DFT (r2SCAN) gives 4H-SiC (P63mc) with Sn on 2.78% of the C sites (1.3×10²¹ cm⁻³) (periodic array of neutral dopants, site beside 4 Si (hexagonal), at the undoped r2SCAN lattice, site symmetry 3m, no spin-orbit coupling) (remark: not checked against measurements; another form is close in energy, and other methods may prefer it) a shift of the conduction band edge on doping (aligned at the host's cores) of -0.069 eV, a spectral weight kept by the conduction band edge of 92 % and a share of the conduction band edge on Sn of 5.4 %.
TASK on r2SCAN geometries predicts that Cd-doped GaN (P63mc, 2.78% of Ga sites substituted, 1.2×10²¹ cm⁻³) (periodic array of neutral dopants, at the undoped r2SCAN lattice, no spin-orbit coupling) (remark: not checked against measurements; its carriers are neither clearly free nor bound) has a shift of the conduction band edge on doping (aligned at the host's cores) of 0.026 eV, a spectral weight kept by the conduction band edge of 99 %, a share of the conduction band edge on Cd of 1.5 % and a spin splitting of the conduction band edge (minority minus majority) of 0.016 eV.
DFT (r2SCAN) predicts that GaN (space group P63mc) with 1.39% Si occupancy of the N sites (6.1×10²⁰ Si atoms per cm³) (periodic array of neutral dopants, at the undoped r2SCAN lattice, no spin-orbit coupling) (remark: not checked against measurements) has a shift of the conduction band edge on doping (aligned at the host's cores) of 0.064 eV, a spectral weight kept by the conduction band edge of 96 %, a share of the conduction band edge on Si of 0.5 % and a spin splitting of the conduction band edge (minority minus majority) of 0.008 eV.
DFT (r2SCAN) gives SiC (polytype 3C, space group F-43m, dopant Al, C-site dopant occupancy 6.25%, concentration 3.0×10²¹ cm⁻³) (periodic array of neutral dopants, at the undoped r2SCAN lattice, no spin-orbit coupling) (remark: not checked against measurements; its carriers are neither clearly free nor bound) a shift of the conduction band edge on doping (aligned at the host's cores) of 0.037 eV, a spectral weight kept by the conduction band edge of 93 %, a share of the conduction band edge on Al of 4.6 % and a spin splitting of the conduction band edge (minority minus majority) of 0.041 eV.
r2SCAN on r2SCAN+rVV10 geometries predicts that 2H-MoS₂ (P63/mmc) doped on the S site to N/(N + S) = 6.25% (2.3×10²¹ cm⁻³) (bulk layered crystal, periodic array of neutral dopants, at the undoped r2SCAN+rVV10 lattice, no spin-orbit coupling) (remark: not checked against measurements; its carriers are neither clearly free nor bound) has a shift of the conduction band edge on doping (aligned at the host's cores) of 0.133 eV, a spectral weight kept by the conduction band edge of 86 % and a share of the conduction band edge on N of 0.7 %.
DFT (r2SCAN) gives Ge-doped GaN (P63mc, 6.25% of N sites substituted, 2.7×10²¹ cm⁻³) (periodic array of neutral dopants, at the undoped r2SCAN lattice, no spin-orbit coupling) (remark: not checked against measurements) a shift of the conduction band edge on doping (aligned at the host's cores) of 0.074 eV, a spectral weight kept by the conduction band edge of 83 %, a share of the conduction band edge on Ge of 1.0 % and a spin splitting of the conduction band edge (minority minus majority) of 0.019 eV.
LAK on r2SCAN geometries predicts that the 4H polytype of SiC (P6₃mc) in which nitrogen occupies 1.56% of the silicon sites (7.6×10²⁰ dopants per cm³) (periodic array of neutral dopants, site beside 4 C (quasi-cubic), at the undoped r2SCAN lattice, site symmetry m, no spin-orbit coupling) (remark: not checked against measurements; another form is close in energy, and other methods may prefer it) has a shift of the conduction band edge on doping (aligned at the host's cores) of 0.007 eV, a spectral weight kept by the conduction band edge of 84 %, a share of the conduction band edge on N of 1.7 % and a spin splitting of the conduction band edge (minority minus majority) of 0.019 eV.
DFT (r2SCAN) predicts that 3C-SiC (F-43m) with Bi on 3.7% of the C sites (1.8×10²¹ cm⁻³) (periodic array of neutral dopants, at the undoped r2SCAN lattice, no spin-orbit coupling) (remark: not checked against measurements) has a shift of the conduction band edge on doping (aligned at the host's cores) of -0.225 eV, a spectral weight kept by the conduction band edge of 91 % and a share of the conduction band edge on Bi of 4.6 %.
LAK on r2SCAN+rVV10 geometries predicts that 2H-WSe₂:N (P63/mmc, [N] = 5.0×10²⁰ cm⁻³, 1.56% of Se sites) (bulk layered crystal, periodic array of neutral dopants, at the undoped r2SCAN+rVV10 lattice, no spin-orbit coupling) (remark: not checked against measurements; its carriers are neither clearly free nor bound) has a shift of the conduction band edge on doping (aligned at the host's cores) of 0.053 eV, a spectral weight kept by the conduction band edge of 94 %, a share of the conduction band edge on N of 0.3 % and a spin splitting of the conduction band edge (minority minus majority) of 0.020 eV.
LAK on r2SCAN geometries predicts that InGaZnO₄ in the R3m structure with 2.78% Se occupancy of the O positions (dopant density 1.4×10²¹ cm⁻³) (crystal with Ga and Zn in separate layers, periodic array of neutral dopants, site beside 1 Ga and 3 Zn, at the undoped r2SCAN lattice, site symmetry m, no spin-orbit coupling) (remark: not checked against measurements; another form is close in energy, and other methods may prefer it) has a shift of the conduction band edge on doping (aligned at the host's cores) of 0.096 eV, a spectral weight kept by the conduction band edge of 96 % and a share of the conduction band edge on Se of 1.2 %.
DFT (r2SCAN) predicts that the 4H polytype of SiC (P6₃mc) in which boron occupies 0.781% of the carbon sites (3.8×10²⁰ dopants per cm³) (periodic array of neutral dopants, site beside 4 Si (quasi-cubic), at the undoped r2SCAN lattice, site symmetry 3m, no spin-orbit coupling) (remark: not checked against measurements; another form is close in energy, and other methods may prefer it; its carriers are neither clearly free nor bound) has a shift of the conduction band edge on doping (aligned at the host's cores) of 0.022 eV, a spectral weight kept by the conduction band edge of 99 %, a share of the conduction band edge on B of 0.3 % and a spin splitting of the conduction band edge (minority minus majority) of 0.002 eV.
LAK on r2SCAN geometries predicts that germanium-doped 3C-SiC (F-43m) with [Ge_C] = 7.6×10²⁰ cm⁻³ (1.56% of that sublattice) (periodic array of neutral dopants, at the undoped r2SCAN lattice, no spin-orbit coupling) (remark: not checked against measurements) has a shift of the conduction band edge on doping (aligned at the host's cores) of -0.024 eV, a spectral weight kept by the conduction band edge of 99 % and a share of the conduction band edge on Ge of 1.3 %.
TASK on r2SCAN geometries predicts that InGaZnO4 (R3m) with Si on 25% of the Zn sites (3.1×10²¹ cm⁻³) (crystal with Ga and Zn in separate layers, periodic array of neutral dopants, at the undoped r2SCAN lattice, no spin-orbit coupling) (remark: not checked against measurements) has a shift of the conduction band edge on doping (aligned at the host's cores) of -0.419 eV, a spectral weight kept by the conduction band edge of 95 % and a share of the conduction band edge on Si of 1.5 %.
TASK on r2SCAN+rVV10 geometries gives 2H-MoSe2 (P63/mmc) with N on 2.08% of the Se sites (6.7×10²⁰ cm⁻³) (bulk layered crystal, periodic array of neutral dopants, at the undoped r2SCAN+rVV10 lattice, no spin-orbit coupling) (remark: not checked against measurements; its carriers are neither clearly free nor bound) a shift of the conduction band edge on doping (aligned at the host's cores) of 0.059 eV, a spectral weight kept by the conduction band edge of 91 %, a share of the conduction band edge on N of 0.2 % and a spin splitting of the conduction band edge (minority minus majority) of 0.013 eV.
TASK on r2SCAN geometries predicts that heavily sulfur-doped β-Ga₂O₃ (C2/m) with dopants occupying 5.56% of the oxygen sites (3.2×10²¹ atoms/cm³) (periodic array of neutral dopants, site beside 3 Ga (1 of them tetrahedral), at the undoped r2SCAN lattice, no spin-orbit coupling) (remark: not checked against measurements) has a shift of the conduction band edge on doping (aligned at the host's cores) of 0.252 eV, a spectral weight kept by the conduction band edge of 93 % and a share of the conduction band edge on S of 2.7 %.
LAK on r2SCAN geometries gives 4H-SiC:N (P63mc, [N] = 3.0×10²¹ cm⁻³, 6.25% of Si sites) (periodic array of neutral dopants, site beside 4 C (quasi-cubic), at the undoped r2SCAN lattice, site symmetry m, no spin-orbit coupling) (remark: not checked against measurements; another form is close in energy, and other methods may prefer it) a shift of the conduction band edge on doping (aligned at the host's cores) of 0.149 eV, a spectral weight kept by the conduction band edge of 90 %, a share of the conduction band edge on N of 2.0 % and a spin splitting of the conduction band edge (minority minus majority) of 0.029 eV.